Calculated properties

formula; symmetry; case; functional; remark; result
B3-type GaN with cation-site occupancies of 25% Sr and 25% Sn; -; stress-free, one quasi-random Ga24Sr12Sn12N48 cell; DFT-LDA; "not checked against measurements; a structure has almost no gap, so the k-mesh may be too coarse"; E − Ewz 66.2 meV per formula unit
an isolated pair of neutral Li and Na atoms; -; lowest electronic state found, positive if the Na end is positive; scalar-relativistic r2SCAN; -; "dipole moment at a separation of 0.05 Å 0.06 D; dipole moment at a separation of 0.07 Å 0.28 D; dipole moment at a separation of 0.1 Å -1.78 D; dipole moment at a separation of 0.125 Å -2.37 D; dipole moment at a separation of 0.15 Å -2.86 D; dipole moment at a separation of 0.2 Å -0.44 D"
amorphous phase of TiO2; -; one He atom; r2SCAN+rVV10; "not checked against measurements; a learned potential made the glass"; "energy of solution at the energetically preferred site (w.r.t. the free gas, negative means bound, median of 5 model cells) 0.12 eV; ZPE-corrected solution energy at the most stable site (relative to the free gas, negative if bound, median of 5 cells) 0.17 eV"
monoclinic HfO2; P2_1/c, No. 14; Al_Hf-Va_O, charge +2, spin 1/2, on the O site with 3 Hf at a mean 2.08 Å, about C1 symmetry, nucleus: Hf with 7 O at 2.03 to 2.26 Å, 4.32 Å from the atom with the most spin; r2SCAN on HSE06 geometries; -; net unpaired spin inside the atomic Voronoi polyhedron 0.004 electrons
thermal ALD of rhodium films on Rh(111) from RhH(PF3)4, with H2O as the second reactant; -; doses: 10 Pa for 2 s then 100 Pa for 10 s, with 5 s purges; a mean-field microkinetic model on RPBE//rev-vdW-DF2 (worse than guessing on published processes); "this model missed its lab check; no growth of Rh; that may be false, as this functional puts deposition too far uphill"; "net areal density of Rh atoms added per cycle at 100 °C 0.00 atoms/nm²; net areal density of Rh atoms added per cycle at 200 °C 0.00 atoms/nm²; net areal density of Rh atoms added per cycle at 300 °C 0.00 atoms/nm²; net areal density of Rh atoms added per cycle at 400 °C 0.00 atoms/nm²"
aqueous half-reaction [MoCl5(H2O)] + e⁻ ⇌ [MoCl5(H2O)]⁻; -; -; ωB97M-V/SMD//B3LYP-D4 with no outer waters and a literature proton hydration energy; "this method missed its lab check; the method's mean absolute error on like measurements is 0.49 V"; standard-state reduction potential referenced to SHE 2.03 V
aqueous cleavage of the Si-O bond of Si(OH)2-O in the ring Si(OH)2O(SiH2O)4 (a cluster model of SiO2) by F⁻; -; 3 further explicit waters, etchant at 1 mol/L, associative path; ωB97M-V/SMD//B3LYP-D4; this method missed its lab check; "free energy of activation ΔG_act (25 °C, max. rise from reactants or any prior minimum) 54.1 kJ mol⁻¹; log10 of the Eyring rate constant per bond (s⁻¹) at 25 °C and 1 M etchant 3.3; log_10 of the per-bond second-order Eyring rate constant (M⁻¹ s⁻¹) at 25 °C in the dilute limit 3.3"
amorphous mixed oxide of indium, gallium and zinc in the atomic proportions 1:3:2; -; "O atom (bonded to 1 In and 2 Ga; 3.49 Å from the defect) at an O vacancy holding two H (charge +2; as one H on metal and a hydroxyl; the missing O was bonded to 1 Ga and 3 Zn; nearest metals Ga at 1.7 Å, Zn at 2.1 Å, Zn at 2.2 Å, Zn at 2.7 Å and Ga at 3.0 Å)"; HSE06 on r2SCAN geometries; "such values missed their lab check; a learned potential made the glass; includes a lasting rearrangement of the glass"; ¹⁷O quadrupolar coupling constant C_Q 4.24 MHz
single germanium adatom on the clean (100) surface of silicon with a p(2×2) buckled-dimer reconstruction; -; -; transition-state theory on HSE06//r2SCAN+rVV10 with r2SCAN+rVV10's prefactor; "the same calculation in r2SCAN+rVV10 missed its lab check on barriers; probably depends on the cell's size; assumes that the spin changes freely along the path"; "jump rate per path along the easiest diffusion direction at 25 °C 250 s⁻¹; jump rate per path along the easiest diffusion direction at 100 °C 28000 s⁻¹; jump rate per path along the easiest diffusion direction at 250 °C 6e+06 s⁻¹; jump rate per path along the easiest diffusion direction at 400 °C 1.2e+08 s⁻¹"
amorphous SiO2 surface with an OH density of 4.1 nm⁻²; -; trimethoxy(phenyl)silane adsorbed, 1.45 nm² cell; r2SCAN+rVV10; "one patch of a glass that a learned potential made; the slab has a lower form"; "Δμz of the cell on adsorption, with z along the outward normal and positive meaning positive end outward 0.30 e Å; zero-point energy correction to the adsorption energy 0.07 eV; entropy of adsorption in the harmonic approximation at 250 °C and 1 bar -231 J/(mol K)"
α-quartz GeO2; P3_121, No. 152; H_i, charge 0, spin 1/2, about C1 symmetry, nucleus: H with 1 O at 0.98 Å, part of the defect, 2.82 Å from the atom with the most spin; HSE06 hybrid DFT; this charge is never the stable one; "¹H isotropic hyperfine coupling constant 20.5 MHz; T(¹H) (A∥ = A_iso + 2T) 5.01 MHz; net unpaired spin inside the atomic Voronoi polyhedron 0.017 electrons; s-projected spin magnetization within the atom's PAW sphere 0.005 electrons; integrated p spin density inside the atomic PAW sphere 0.001 electrons"
Si2N2O on Si(001); -; Si dangling bond (backed by three Si, a centre of the Pb family) near the interface, 0.8 Å into the Si from interface 1, total charge 0, reaction: Si• + H2 → Si-H + H; r2SCAN+rVV10; "one path at one site in one model; the released atom ends up bonded, not free; an end point may not be fully relaxed; the path dips below its start; the products have a lower arrangement; the same calculation in HSE06 missed its lab check"; reaction energy 0.26 eV
amorphous phase of GeSe2; -; reaction Se-Se + HF → Se-F + H-Se of one molecule with one Se-Se bond, at one 2.31 Å bond picked as typical, with the attacked Se bonded to 1 Se and 1 Ge, and the leaving Se to 1 Se and 1 Ge at an angle of 100° to the bond; PBE0-D3(BJ) on r2SCAN+rVV10 geometries; a learned potential made the glass; "calculated Eg (Γ point, unreacted cell without the molecule) 2.25 eV; calculated Eg (supercell, Γ, pre-reaction complex) 2.25 eV"
clean Ru(0001) surface; -; C atom (bonded to 2 H and C, and to 2 Ru of the surface) of intact adsorbed (2,4-dimethylpentadienyl)(ethylcyclopentadienyl)ruthenium, coverage 0.99 per nm²; RPBE ΔSCF on r2SCAN+rVV10 geometries; "not checked against measurements; partly dissociated, with a bond stretched by over 18%"; core-level C 1s binding-energy shift (relative to C bonded to 2 H, C and Ru in gaseous Ru(EtCp)(dmpd), after adding the adsorbate-free surface's work function) 0.23 eV
splitting of chemisorbed AlClI3 into adsorbed AlClI2 and an iodine adatom on Al-terminated Al3Ta(110); -; -; harmonic transition-state theory on RPBE//rev-vdW-DF2; a bond is so stretched that an adsorbate may be little more than its pieces; "log10 of the rate constant of the forward reaction in s⁻¹ at 200 °C 12.0; log10 of the rate constant of the forward reaction in s⁻¹ at 300 °C 12.1; log10 of the rate constant of the forward reaction in s⁻¹ at 400 °C 12.1"
Pca2₁ Hf0.5Zr0.5O2 with 6.25% Al on cation sites, compensated by vacancies on 1.56% of O sites; -; (111) film at -1% biaxial strain, one quasi-random Hf15Zr15Al2O63 cell, lowest unconstrained path found for polarization reversal in 32 formula units; r2SCAN+rVV10; -; "volume per cation site (TS) 33.46 Å3; calculated VBM–CBM gap (at the transition state) 4.0 eV"
InGaZnO4 (amorphous); -; "In atom (with a share of the trapped electrons; neighbours O at 2.14, 2.19 and 2.25 Å; nearest metal In at 2.97 Å; 1.51 Å from the defect) at an O vacancy (charge 0; the missing O was bonded to 3 In and 1 Ga; nearest metals In at 1.5 Å, In at 2.1 Å, Ga at 2.5 Å, In at 2.8 Å and Ga at 3.5 Å)"; r2SCAN meta-GGA; "such values missed their lab check, which had only other elements; a learned potential made the glass"; "¹¹⁵In C_Q -298 MHz; quadrupolar asymmetry parameter ηQ 0.51"
4H-SiC; P63mc; O migration by the interstitial mechanism, path: the lowest for long-range travel within one plane, charge -2; DD-r2SCAN; not checked against measurements; "activation energy for migration 3.40 eV; activation volume for migration (positive when the barrier increases with pressure) 1.8 Å3"
homogeneous gas reaction in which TaF5 and SiH2I2 swap ligands to yield TaF4I and SiH2FI; -; -; ωB97X-D3(BJ); -; "ΔrS(298 K, 1 bar) 13.3 J/(mol K); ΔZPVE from reactants to products 1.2 kJ mol⁻¹"
missing O atom near the interface of amorphous Al2O3 with amorphous InGaZn4O7; -; 0.2 Å into the amorphous InGaZn4O7 from interface 2; TASK; "one site in one model; the glass itself may hold the carrier; a lower structure may be missing; the same calculation in HSE06 missed its lab check"; (+2/0) charge transition level above the VBM of amorphous InGaZn4O7 1.84 eV
CoSi2; Fm-3m; fluorite-type structure, in biaxial tension in (110), equal strains in the plane, free along its normal; RPBE; "not checked against measurements; in r2SCAN an instability sets in before the peak"; "first-peak true stress of the perfect crystal in biaxial tension 17.1 GPa; nominal equibiaxial strain at the stress maximum 12.5 %"
IrF⁺ + F + 2e⁻ channel in electron ionization of gaseous IrF2; -; -; r2SCAN-D4//ωB97X-D3(BJ); not checked against measurements; thermochemical threshold at 0 K 14.26 eV
gaseous Co(NMe2)2; -; name: bis(dimethylamido)cobalt; ωB97M-V//ωB97X-D3(BJ); spin-contaminated; "nitrogen 2p content of the orbital vacated by vertical electron removal 72 %; hydrogen 1s content of the orbital vacated by vertical electron removal 16 %; cobalt 3d content of the orbital vacated by vertical electron removal 10 %; rms radius of the orbital vacated by ionization without geometry relaxation 1.6 Å"
HBr adsorbed on bare rutile SnO2(110); -; coverage 0.78 per nm², reacted: split into Br (on Sn) and H (on O), 1 Br-H bond opened; HSE06-D3//r2SCAN+rVV10; "not checked against measurements; depends on the slab's thickness"; energy change on reactive adsorption of the gas-phase molecule (negative if exothermic) -2.70 eV
the Zr adatom on Al/Zr-terminated P6/mmm Zr4Al3(10-11); -; top atoms shifted to the lowest form found in the cut's own cell; DFT (PBEsol); "not checked against measurements; its lowest form is Zr on Al's site plus Al adatom"; effective energy of formation at 300 °C with respect to the bulk stoichiometric crystal 0.97 eV
O solutes at the asymmetric Σ75 52.2° (3 -4 0)/(2 -11 10) interface in fcc Cu; -; lowest arrangement found, 2.09 solute atoms per nm²; r2SCAN meta-GGA; "not checked against measurements; the solute changed the boundary's structure"; mean E_seg per solute from the lowest-energy site in bulk Cu, negative if bound -1.28 eV
interstitially incorporated N2 molecule in amorphous indium-zinc oxide (In:Zn molar ratio of 1:2); -; charge 0, as an N2 molecule, with N bonded to no metal, and N bonded to Zn at 2.39 Å; r2SCAN meta-GGA; a learned potential made the glass; "d(N–N) 1.097 Å; highest harmonic frequency from a partial Hessian of the defect atoms only 2340 cm-1; mean atoms-in-molecules (AIM) charge of that nitrogen -0.07 e"
C10H9N2⁺(aq); -; "singlet, protonated at ring N; ligand, in any protonation state: 2,2′-bipyridine"; B3LYP-D4/C-PCM with no outer waters; -; maximum harmonic frequency ω_max 3424 cm-1
AlB2-type MgB2; -; (0001) top surface, current in that plane and perpendicular to [11-20], single crystal with fully diffuse surfaces; r2SCAN + a Boltzmann size-effect model; "not checked against measurements; its bulk resistivity comes from a calculation that missed its lab check"; "thin-film resistivity at 295 K and 5 nm thickness 14.9 μΩ-cm; thin-film resistivity at 295 K and 10 nm thickness 11.4 μΩ-cm; thin-film resistivity at 295 K and 20 nm thickness 9.10 μΩ-cm"
gas-phase dissociation SnMe3I → SnMe3 + I; -; -; PBE0-D3(BJ)//ωB97X-D3(BJ); not checked against measurements; ΔE_diss(0 K) 3.08 eV
Mo(110)-(2×1) with 0.5 ML of O in threefold hollow sites; -; Hf atom (bonded to 3 N and 5 C, and to 2 O of the surface) of intact adsorbed HfCp(NMe2)3, coverage 0.89 per nm²; r2SCAN on r2SCAN+rVV10 geometries; at best metastable, as a reacted form is lower; "initial-state Bader charge of Hf (no core hole) 2.38 e; net Bader charge of the core-ionized hafnium atom, core-hole charge included 2.29 e; adsorbate Bader electron gain in the core-hole state (overstates charge transfer) 0.70"
reactant complex of the gas-phase reaction HfCl4 + cyclo[NHSiH2NHSiH2] → Hf(cyclo[NSiH2NHSiH2])Cl3 + HCl; -; "singlet; second reactant: a molecular model of a silazane ring of two Si; surface modeled: silicon nitride"; ωB97X-D3(BJ); -; Hirshfeld group charge Q of the atoms originating from the first reactant -0.18 e